Calculations on InGaSe2 in R3m with PET-OMAD-S+D3(BJ) (machine-learned potential) yield a bulk modulus of 36 GPa.